With TM, we obtain for the rutile magnesium fluoride (100) surface (13.9 Å film) (remark: doubtful: it includes the strain energy of another functional's geometry) a surface formation energy of 1.0 J m-2.
Calculations on O-site Cl in corundum-type vanadium(III) oxide (R-3c, No. 167) (1 in 24) with r2SCAN (remark: doubtful: the cells may be in different spin or electronic states, so their differences needn't come from the stated change) yield a substitutional energy of 3.9 eV.
With PBEsol, we obtain for monoclinic Mg5SeS3Te (Cm, No. 8) a heat of formation of -1.3 eV per atom.
Calculations on tetragonal CaLa2SbN (P4/mmm, No. 123) with r2SCAN yield an average DOS within approximately ±0.4 eV of the Fermi level of 0.654 states/eV per atom.
Calculations on the tetragonal RhCu4Zn5 (101) surface (P4/mmm, No. 123) (5.8 Å film) with r2SCAN yield an average DOS within approximately ±0.2 eV of the Fermi level of 0.391 states/eV per atom.
With PBEsol, we obtain for the tetragonal Ru3ZnSi2 (101) surface (P4/mmm, No. 123) (11.1 Å film) a surface formation energy of 2.7 J m-2.
With HSE06+D3, we obtain for a 2D form of monoclinic HfZrSSe3 (Cm, No. 8) (1 layer) a CBM depth below vacuum of 5.0 eV.
With BLYP, we obtain for Re substituting for Si in cubic CaSiO3 perovskite (Pm-3m) (1 in 8) (remark: doubtful) a computed largest eigenvalue gap in the neighborhood of the Fermi level of 1.336 eV.
Calculations on V substituting for Sn in Ca2SnO4 (Imma) (1 in 4) with HSE06 yield a computed largest eigenvalue gap in the neighborhood of the Fermi level of 3.556 eV, a computed highest occupied to lowest unoccupied eigenvalue gap of 3.556 eV, a M_tot per cell of 1 Bohr magnetons and a highest spin moment of any atom of 0.856 Bohr magnetons. In experiments on undoped Ca2SnO4 (Pbam), the band gap is 5.05 eV.
Calculations on a (100)-oriented film of Zr2ZnIn (about 11 Å thick ({110} on the underlying tetragonal axes), with Sn for the outermost In) with PBEsol yield an average DOS within approximately ±0.2 eV of the Fermi level of 0.912 states/eV per atom.
With HSE06, we obtain for Fe substituting for Mo in Ti3MoRuCo (P4mm) (1 in 4) an average DOS within approximately ±0.4 eV of the Fermi level of 0.418 states/eV per atom.
Calculations on monoclinic Hf3C2N (C2/m, No. 12) with PBEsol yield an average DOS within approximately ±0.4 eV of the Fermi level of 0.170 states/eV per atom.
Calculations on W-site Sr (site 2 of 2) in monoclinic tungsten(VI) oxide (P21/c, No. 14) (1 in 8) with DD-r2SCANH yield a computed largest eigenvalue gap in the neighborhood of the Fermi level of 2.598 eV, a computed highest occupied to lowest unoccupied eigenvalue gap of 2.598 eV, a M_tot per cell of 4 Bohr magnetons and a highest spin moment of any atom of 1.139 Bohr magnetons. In the lab, undoped WO3 (P21/c) shows a band gap of 2.6 eV (bulk).
With PET-MAD-S 1.6 (machine-learned potential), we obtain for a neutral F interstitial in TiMo3Te8 (Pmm2) (24-atom cell, from the pure elements) (remark: doubtful: it includes the strain energy of another functional's geometry) an E_form of -1.8 eV.
With BLYP, we obtain for a (010)-oriented film of CaIr2B2 (about 9 Å thick) a vacuum work function of 3.7 eV.
Calculations on the tetragonal V8Ir (110) surface (I4/mmm, No. 139) (18.8 Å film) with r2SCAN yield a vacuum work function of 4.9 eV.
Calculations on a neutral Hg vacancy (site 1 of 2) in Cd2HgSeTe2 (P3m1) (36-atom cell, from the pure elements) with r2SCAN yield an E_form of 1.8 eV.
Calculations on a 2D form of orthorhombic ordered Sn0.625Ge0.375O (Pmm2, No. 25) (2 layers) with rev-vdW-DF2 (remark: doubtful) yield a CBM depth below vacuum of 3.9 eV.
With HSE06, we obtain for the (101) surface of CaTaGe (P4/nmm) (3.6 Å film) a computed Eg of 0.0 eV.
Calculations on the (10-10) surface of MnNi3Zn2 (P-3m1) (10.4 Å film) with HSE12 yield a magnetic moment of 1.0 μB/atom.
With PBEsol, we obtain for the (010) surface of In2Ga2STe5 (Cm) (4.2 Å film) a CBM depth below vacuum of 4.1 eV.
Calculations on Pb substituting for Ta in Ta2Nb2MoP5 (P-6m2) (1 in 6) with PBEsol yield an average DOS within approximately ±0.4 eV of the Fermi level of 0.347 states/eV per atom.
Calculations on tetragonal ZrSnSiGeO8 (I-4m2, No. 119) with HSE06 yield a crystallographic density Dx of 5.429 g/cm3, a mean nearest-neighbour distance of 1.755 Å, a lattice parameter a of 6.627 Å, a cell parameter along the c axis of 6.110 Å, an average distance from Sn to its 4 nearest neighbors of 2.147 Å and an average distance from Zr to its 4 nearest neighbors of 2.095 Å.
Calculations on the tetragonal Ti2Mo (001) surface (I4/mmm, No. 139) (18.9 Å film) with r2SCAN yield a vacuum work function of 3.4 eV.